Computed values

[r²SCAN] underdense amorphous InGaZnO4 of density 5.24 g/cm³, In atom (bonded to 5 O; 2.57 Å from the defect) at interstitial H (charge +1; as a hydroxyl; nearest metals Zn at 2.4 Å, In at 2.6 Å, Zn at 2.6 Å, Zn at 2.8 Å and In at 2.9 Å) (remark: not checked against measurements; a learned potential made the glass; without the cell's charged background, about 0.2 eV higher per unit of positive charge; with the core hole its sign may differ): initial-state In 1s binding-energy shift (relative to its element's mean in the defect-free film) = 0.11 eV, initial-state In 1s binding-energy shift (relative to the same atom without the defect) = 0.63 eV